Simulation summary

The initial uptake of tetrakis(dimethylamido)hafnium after the inhibitor (dimethylamino)trimethylsilane (100 Pa; a full layer wherever it stays) on bare W(110) surface relative to amorphous InGaZnO4 with 6.9 OH nm⁻² (precursor partial pressure 10 Pa) was studied in transition-state theory on r²SCAN+rVV10 (no better than guessing on published processes) (remark: this method missed its lab check on sticking probabilities; first steps on ideal surfaces, not a film's selectivity; one patch of a glass that a learned potential made; the slab has a lower form; this approach missed its lab check on selectivity; uptake on InGaZnO4 is rough; uptake on W(110) may be too high), where its log10[uptake rate on W(110) / uptake rate on InGaZnO4] at 150 °C equals 20.4, its log10[uptake rate on W(110) / uptake rate on InGaZnO4] at 250 °C equals 16.3 and its log10[uptake rate on W(110) / uptake rate on InGaZnO4] at 350 °C equals 13.5.